At the PET-OMat-S+D3(BJ) (machine-learned potential) level, AlAsBN (P-6m2) (remark: without LO-TO splitting) shows a highest Γ-point phonon frequency of 940 cm⁻¹.
At the GGA-PBEsol level, Al3O6Sc (R3) (remark: without LO-TO splitting) shows a highest Γ-point phonon frequency of 710 cm⁻¹.
According to GGA-PBEsol, RbSr2AsI2 (P-6m2) (remark: without LO-TO splitting) has a highest Γ-point phonon frequency of 169 cm⁻¹.
At the PET-OMat-S+D3(BJ) (machine-learned potential) level, Ba2ZrSnO6 (P4/mmm) (+1% biaxial strain in the (001) plane, other dimensions held) (remark: without LO-TO splitting) shows a highest Γ-point phonon frequency of 687 cm⁻¹.